Simulation summary

HSE06+BSE gives Al2GaN4Sc (P-42m, tetragonal) (uniaxially strained by -4.5% along [001]) a RI at 589 nm (incl. excitons) of 2.426.
r2SCAN+SOC predicts that IrPtSn4 (P4/mmm, tetragonal) (remark: doubtful) has an energy of mixing ΔE_mix (reference states: PtSn2 and IrSn2, both in space group Fm-3m) of -34.36 meV/atom.
r2SCAN meta-GGA gives SrZrGe2O7 (C2) an E_f of -2.66 eV per atom.
DFT (PBEsol) gives HfRh9V2 (P-3m1, trigonal) a DOS within ~0.4 eV of E_F of 0.718 states/eV per atom.
DFT-LDA gives AgCuGeS4Zn (I-4, tetragonal) an E_f of -0.49 eV per atom.
PET-MAD-S 1.6 (machine-learned potential) predicts that Ir6NbTi (P4/mmm, tetragonal) (remark: without LO-TO splitting) has a highest optical phonon frequency at Γ of 275 cm⁻¹.
r2SCAN meta-GGA predicts that CdLa2Si2 (Immm, orthorhombic) has a ρ of 5.913 g/cc, a mean nearest-neighbour (NN) spacing of 2.799 angstrom, a unit-cell edge length a of 4.419 angstrom, a b lattice parameter of 6.053 angstrom, a lattice parameter c of 9.373 angstrom and a mean distance between the cadmium site and the 4 closest atoms of 2.872 angstrom.
HSE12s gives AlHfNiZn (P63mc, hexagonal) a computed energy gap of 0.00 eV.